{"compound": "spinel In2MgS4", "method": "MS2", "conduction-band effective mass [m0]": 0.39}